Calculated properties

Calculations on Ru2PtNi (P4mm) with r²SCAN yield a product of resistivity and electron mean free path in the ab plane of 4.354 10⁻¹⁶ Ω m² and a ρλ figure of merit for c-axis transport of 7.663 10⁻¹⁶ Ω m².